When the TaMo4 (0001) surface in R-3m (thickness t = 13.7 Å) is calculated with DFT-PBEsol, the surface energy σ is 3.3 J m-2. We ran DFT (r2SCAN) on AlIn5PNAs3Sb in P1 and found that its mean separation ⟨d⟩ between nitrogen and its 4 closest neighbors is 2.212 Å. When a (001) slab of strontianite (SrCO3) (thickness t = 4.3 Å) is calculated with DFT-PBE, the VBM depth below vacuum is 4.9 eV. We ran DFT (LDA) on substitutional Cd on the Al site in Heusler TiRu2Al in Fm-3m (substitution level 1/8) and found that its energy of substitution is 2.9 eV. We ran DFT (LDA) on a sheet of δ-GaSe in P63mc (2 layers) and found that its VBM depth below vacuum is 5.6 eV. Experimentally, GaSe (phase not stated) has an ionisation energy of 5.4 eV. We ran PBEsol+D3(BJ) on the (11-20) surface of In2PSb in R3m (6.6 Å film) and found that its electron affinity is 4.5 eV. When ScAl3C3 in P63/mmc is calculated with DFT (r2SCAN), the computed largest E_g near the Fermi energy is 0.283 eV and the computed HOMO-LUMO energy gap ΔE_HL is 0.283 eV. When epsilon-Au3In is calculated with DFT (r2SCAN), the N(E) within ~0.2 eV of E_F is 0.293 states/eV per atom. We ran DFT (r2SCAN) on a neutral vacant Mg site in Sc2MgO4 in Fd-3m (supercell size: 28 atoms) and found that its total magnetization of the cell is 2 μB and its largest single-site spin moment (m_max) is 0.377 μB. We ran PET-OMat-S (machine-learned potential) on a neutral vacant N site in Hf5CN4 in I4/m (30 atoms per supercell, pure elements as reference) and found that its E_f is 3.5 eV. We ran r2SCAN+D3(BJ) on a free-standing 2D crystal of gray As in R-3m (3 layers thick) and found that its energy of cleavage is 0.5 J m-2. When substitutional N on the O site (5-fold site) in ordered Rb0.5Na0.5HO in Pm (at a (001) biaxial strain of +1% (ordered structure's axes), site fraction 1/12) is calculated with hybrid DFT (HSE06), the computed HOMO-LUMO energy gap ΔE_HL is 2.912 eV, the total magnetization of the cell is 1 μB and the largest single-site spin moment (m_max) is 0.234 μB.